DFT results

- TeSeO4 (C2221): DFT (r2SCAN) (remark: doubtful: the cell and its end members may not have kept one structure) energy of mixing from TeO2 and SeO2 in the P41212 structure 15.45 meV/atom